DFT results

Within r2SCAN+rVV10, TlMnSbTe$_3$ in #11 is found to have a shortest Mn–Te distance of 2.72 Å, a shortest Sb–Te distance of 2.88 Å and a shortest Tl–Te distance of 3.39 Å.
Within r2SCAN+rVV10, SnNSe in #14 is found to have a second-order elastic constant C$_{44}$ of 35.3 GPa, a second-order elastic constant C$_{55}$ of 4.7 GPa, a second-order elastic constant C$_{66}$ of 1.9 GPa, a second-order elastic constant C$_{15}$ of -2.1 GPa, a second-order elastic constant C$_{25}$ of 5.2 GPa and a second-order elastic constant C$_{35}$ of 8.8 GPa.
Within r2SCAN+rVV10 shifted to the HSE06 gap, C$_{13}$H$_8$N$_4$S$_4$ in #15 is found to have a RI at 589 nm (along b) of 1.67, a refractive index at 589 nm at 41° to the c axis of 2.13 and a refractive index at 589 nm for light polarized at 47° to a of 2.28.
Mg$_2$Pd$_6$Te (magnesium palladium telluride) in #189 was studied in r2SCAN, where its magnesium electric field gradient (V$_{zz}$) equals 1.31 ×10²¹ V/m², its asymmetry parameter η of the Mg EFG tensor equals 0.00, its Mg quadrupolar coupling magnitude equals 6.32 MHz, its highest ν$_{NQR}$(Mg) equals 1.90 MHz, its tellurium electric field gradient (V$_{zz}$) equals 8.72 ×10²¹ V/m² and its asymmetry parameter η of the Te EFG tensor equals 0.00.